First-principles data

| Formula | Space group | System | experiment | Method | Remark | Result |
|---|---|---|---|---|---|---|
| AlLa₅Si₂O₁₃ | Pm | - | - | r2SCAN | - | lattice thermal conductivity along the most conductive direction at room temperature (BTE, r2SCAN) 1.54 W/(m·K) |
| Au₇RbCs₂ | Cmmm | - | - | r2SCAN | - | width of the photon-energy range with indefinite permittivity 0.00 eV; chroma C* 12.5; CIELAB lightness 66; CIE a* 1; yellowness (b*) -12; smallest eigenvalue of the plasma frequency tensor 2.44 eV |
| Ni₇Mn₃Ge₂ | I4/mmm | - | - | r2SCAN | - | largest atomic magnetic moment 3.63 μ_B; μ0M 1.22 T; abs((N_↑ − N_↓)/(N_↑ + N_↓)) at EF 29 %; magnetic energy difference ΔE = E_other − EFM (lowest-energy other order) 17 meV per magnetic atom |
| GaCe₃(111) | Pm3̄m | - | - | r2SCAN | - | surface energy σ 1.01 J/m2 |
| InAc₃S₆(021) | Cmc2₁ | - | - | r2SCAN+rVV10 | - | surface energy σ 0.74 J/m2 |
| AlHf4N3 | P63/mmc | - | - | linear response in r2SCAN | - | λe-ph 0.41 |
| ZrCuSn | Pnma | - | - | r2SCAN | - | root-mean-square Fermi speed ⟨v_F²⟩^(1/2) 4.33 10⁵ m/s; plasma frequency along the a axis 3.98 eV; b-axis plasma energy ħω_p 2.55 eV; plasma energy along the c direction 2.80 eV |
| Mn3(BO3)2 | Pnnm | - | - | HSE06 | without scattering by spins | lattice thermal conductivity along the a axis at room temperature from the Boltzmann transport equation with HSE06 3.75 W/(m·K); lattice thermal conductivity along the b axis at room temperature from the Boltzmann transport equation with HSE06 3.80 W/(m·K); c-axis κl at room temperature obtained by solving the BTE at the HSE06 level 3.39 W/(m·K); Tr(κL)/3 of the isotope-pure crystal at room temperature from the phonon Boltzmann equation with HSE06 3.77 W/(m·K); lattice thermal conductivity along the most conductive direction at room temperature from the Boltzmann transport equation with HSE06 3.80 W/(m·K) |
| Sc₄ZnN₃ | P6₃/mmc | - | - | r2SCAN | - | theoretical density 4.39 g/cm^3; energy relative to the most stable decomposition products 68 meV/atom; E_coh 5.66 eV/atom; D(EF) 0.38 per eV per atom |
| SnSe₂(100) | I4̄2d | - | - | r2SCAN+rVV10 | - | surface energy σ 0.53 J/m2 |
| δ-MoN | P63mc | - | - | r2SCAN | - | root-mean-square Fermi speed ⟨v_F²⟩^(1/2) 3.71 10⁵ m/s; plasma frequency along the a axis 3.25 eV; b-axis plasma energy ħω_p 3.25 eV; plasma energy along the c direction 3.60 eV |
| rutile VO₂ | - | spin-restricted | VO2 (tetragonal, P42/mnm): formation enthalpy -713 kJ/mol | r2SCAN | - | formation energy -2.55 eV/atom |